Computed values

PBEsol+DMFT predicts that MgCo2AsP in Fmm2 (Fmm2 order) has a max. long-lived d moment (PM state) of 0.238 μB, a largest instantaneous d-shell magnetic moment of 1.359 μB and a quasiparticle mass renormalisation of 1.441.

PBEsol+DMFT predicts that PdPtFeTe6 in P312 has a max. long-lived d moment (PM state) of 0.578 μB, a largest instantaneous d-shell magnetic moment of 1.686 μB and a quasiparticle mass renormalisation of 1.311.